First-principles data

Task: estimate the r2SCAN+U result for MgFe2O2(BO3) (space group Pbam).
Answer: calculated smallest valence-to-conduction band separation at the same k-point 1.28 eV

Q: What does r2SCAN+rVV10 give for SnZn2Rb2Te4 (space group C2/m)?
A: The calculated smallest valence-to-conduction band separation at the same k-point is 1.01 eV and the calculated E_g^SOC is 0.59 eV.

Q: What does r2SCAN+rVV10 give for Cs3PdS2 (space group R-3c)?
A: The calculated smallest valence-to-conduction band separation at the same k-point is 0.14 eV.

Q: What does HSE give for chalcopyrite AlLiTe2?
A: The calculated smallest valence-to-conduction band separation at the same k-point is 3.08 eV, the calculated E_g^SOC is 2.84 eV and the calculated smallest same-k valence-to-conduction gap with SOC is 2.84 eV.